PdZnPb2O6 in R3 was studied in PW91 (remark: doubtful: it includes the strain energy of another functional's geometry), where its formation energy equals -0.8 eV/atom. cubic SrTiO3 in Pm-3m (+2% biaxial strain in the (110) plane, other dimensions held) was studied in GW (G0W0@PBE), where its calculated direct gap Eg,dir equals 3.364 eV. Experiment gives unstrained SrTiO3 (cubic perovskite, Pm-3m) a smallest direct gap of 3.75 eV. Within DFT (PBEsol), Ba₂TiVS₆ in P3̄m1 (+1.5% strain along [112̄0], no Poisson relaxation) is found to have an average nearest-neighbor distance ⟨dNN⟩ of 2.564 Å, a shortest center-to-vertex distance in the Ba coordination polyhedron of 3.336 Å and a distance from barium to the furthest atom in its first coordination sphere of 3.442 Å. ordered Hf₀.₇₅Zr₀.₂₅ in Pmm2 (at 1 GPa) was studied in PET-OMat-S (machine-learned potential), where its average volume per atom equals 22 Å3/atom. Within r2SCAN meta-GGA, Ba₃Ti₂SnO₉ in Cmm2 (+1.2% axial strain in the [010] direction) is found to have a distance from oxygen to the furthest atom in its first coordination sphere of 2.086 Å and an average transverse strain of -0.323 %. Within DFT (PBEsol), ordered GaP₀.₂₅As₀.₇₅ in Pmm2 is found to have an average volume per atom of 22 Å3/atom. Within DFT (PBEsol), Ti2N2O in Cmc21 (remark: doubtful) is found to have a harmonic mean of the directional hole effective masses of 1.935 m₀. As3Se2S in P-3m1 (at 5 GPa) was studied in DFT (PBEsol), where its density of states within about 0.2 eV of the Fermi energy equals 0.473 states/eV per atom. Ge2PtS4Se2 in P-3m1 was studied in rev-vdW-DF2, where its average volume per atom equals 20 Å3/atom. Within DFT (PBE), Mg₂ZnO₃ in Immm ((010) biaxial strain, ε = +2%) is found to have a frequency of the lowest Γ-point optical mode (negative values denote imaginary frequencies) of 117.4 cm-1 and a one-third of the trace of the high-frequency dielectric tensor of 3.874. Ni4GeSi3 in Pm was studied in GFN1-xTB (tight binding) (remark: doubtful: it relaxed to a cell whose proportions differ from the given one's by over 8%), where its bulk elastic modulus equals 90 GPa. Within MS2, VTiSi₄ in Amm2 (remark: doubtful: it includes the strain energy of another functional's geometry) is found to have a formation energy of -0.3 eV/atom.